1. InAl4(110) surface (space group No. 139), thickness t = 4.2 Å: DFT-PBEsol work function 4.3 eV
2. NiCuSb2(11-20) surface (space group No. 164), thickness t = 6.1 Å: DFT-PBEsol work function 4.7 eV
3. sodium thallide (NaTl) (space group No. 221), (110)-oriented surface, thickness t = 10.9 Å: DFT-PBE work function 2.9 eV
4. tungsten mononitride (WN) (space group No. 186), (10-10)-oriented surface, thickness t = 7.5 Å: DFT-PBE work function 4.4 eV; vs measured: WN (phase not stated): work function = 5 eV (capacitor top electrode material)
5. NbWGe2Si2(100) surface (space group No. 12), thickness t = 12.2 Å: DFT (r2SCAN) work function 4.3 eV
6. ZrSiC2 (space group R3m), (11-20) surface, 5.0 Å film: DFT-PBEsol work function 3.3 eV
7. palladium (Pd), (111)-oriented surface, thickness t = 13.4 Å: DFT-PBEsol work function 5.4 eV; vs measured: work function = 5.16 eV (single crystal, (111) face)
8. iridium dioxide (IrO2), thin (100)-oriented layer, thickness ≈ 9 Å, Se substituted for the outermost O: DFT-PBEsol work function 5.0 eV
9. 1T-CrTe2 (space group P-3m1), sheet, 2 layers: rVV10 work function 5.3 eV
10. Cu2Sb-type manganese aluminum germanide(100) surface (space group No. 129), thickness t = 3.9 Å: DFT-PBE work function 4.4 eV
11. titanium(III) bromide (TiBr3), Pb_Ti defect in a sheet, 1/8 substitution: DFT-PBEsol work function 5.1 eV
12. Li3Ag (space group Fm-3m), (110) surface, 9.1 Å film: PBE+D4 work function 3.2 eV